Calculated properties

At the revTPSS level, MgScIrCu in F-43m shows a volume of 15.7 Å³ per atom.
According to r2SCAN meta-GGA, CSi13 in R3m has a mass density of 2.380 g/cm³, an average nearest-neighbor distance of 2.256 angstrom, a lattice parameter a of 3.756 angstrom, a unit cell dimension c of 64.63 angstrom and a ⟨d_NN⟩ (C site, 4-fold coordination) of 2.157 angstrom.
According to PET-OMat-S (machine-learned potential), HfRuCoAl in F-43m has a bulk modulus K of 185 GPa.
According to r2SCAN meta-GGA, CaAlGaTe4 in Ama2 has an electron effective mass of 0.28 m0.
At the rev-vdW-DF2 level, Ni6SnAs in P4/mmm shows an E_f of -0.18 eV per atom.
According to rVV10, LiTcF6 in Fm-3m has a density of states within about 0.2 eV of the Fermi energy of 1.667 states/eV per atom.
According to HISS, ScPb in Cmcm has a density of states within about 0.2 eV of the Fermi energy of 0.400 states/eV per atom and a mean Fermi speed of 5.901 10⁵ m/s.
At the DFT-LDA level, SnGe in C2/m (at 8 GPa) shows a minimum optical phonon frequency ω_min at the Γ point (imaginary modes negative) of 34.71 cm⁻¹.
According to HSE06 hybrid DFT, BaSr2CaO4 in Cmmm has a highest Γ-point phonon frequency of the simulation cell of 440.7 cm⁻¹ and an energy of mixing ΔE_mix (reference states: BaSr3O4 and BaCa3O4, both in space group Cmmm) of -2.503 meV per atom.
According to HSE06 hybrid DFT, ScNbO4 in C2/m has a minimum optical phonon frequency ω_min at the Γ point (imaginary modes negative) of 85.47 cm⁻¹.
At the r2SCAN meta-GGA level, Sr2SiSe5 in Cm (on the lattice of Ba2SiSe5) shows a theoretical direct band gap of 1.541 eV.
At the PET-OMAD-S (machine-learned potential) level, CaCdCu4O6 in Pmm2 (remark: without LO-TO splitting) shows a highest-frequency Γ mode without LO–TO splitting of 611 cm⁻¹.
According to vdW-DF-cx, W2IrPt in Pmm2 has a theoretical E_gap of 0.00 eV.
At the SCAN level, Pd2B in Pnnm (-2.4% biaxial strain in the (100) plane) shows a density of states within about 0.2 eV of the Fermi energy of 0.252 states/eV per atom.
According to r2SCAN meta-GGA, HfZrS2Te2 in P-3m1 (+1% biaxial strain in the (0001) plane) has a density of states within about 0.2 eV of the Fermi energy of 0.267 states/eV per atom.
According to r2SCAN meta-GGA, SrNiBr6 in R-3m has a volume of 30.5 Å³ per atom.
According to PET-OMat-S (machine-learned potential), Cs2PuBr3Cl3 in P1 has a volume of 38.3 Å³ per atom.
At the HSE06 hybrid DFT level, Cd4HgS4Te in Imm2 (+2% biaxial strain in the (001) plane, other dimensions held) shows an average nearest-neighbor distance of 2.624 angstrom, a minimum first-shell distance around S of 2.595 angstrom and a d_max from S to its first coordination shell of 2.613 angstrom.
According to DFT-LDA, cubic AlP (+3.6% uniaxial strain along [111]) has a strain energy per atom of 12.00 meV per atom and an applied uniaxial stress (σ > 0 for tension) of 5.350 GPa.
According to DFT-LDA, Pb3MgSe4 in R-3m has a theoretical direct band gap of 0.429 eV.
According to SevenNet-l3i5 (machine-learned potential), Mg3Sc2 in R-3m (remark: without LO-TO splitting) has a highest-frequency Γ mode without LO–TO splitting of 238 cm⁻¹.
According to LAK, WMo3 in Immm has a volume of 16.4 Å³ per atom.
At the DFT (PBEsol) level, TiTaPtAl5 in Pmm2 shows an elastic Debye temperature θ_D of 448.2 K.
According to rVV10, PdTeO3 in P2_1/m (-1% biaxial strain in the (001) plane) has a theoretical E_gap of 0.44 eV.